Simulation summary

Compound & System & Theory & Remark & Result \\
\hline
Si & Ge_Si–V_Si center, charge +1, spin 1/2, about Cs symmetry, nucleus: Si with 4 Si at 2.36 Å, 5.92 Å from the atom with the most spin, mean of 2 alike & r2SCAN on HSE06 geometries & sensitive to the k-mesh; the isotropic part lacks core polarization & ²⁹Si Fermi contact term -12.5 MHz; silicon-29 dipolar hyperfine coupling constant (A∥ − A_iso)/2 -1.85 MHz \\
a vacancy of W in amorphous W36Si14N50 & mean over sites & RPBE on r2SCAN geometries & not checked against measurements; a learned potential made the glass; some hops don't start from their lowest state; sites were chosen for an easy hop of the host's atom & activation barrier for an adjacent W atom to fill the vacancy 1.37 eV \\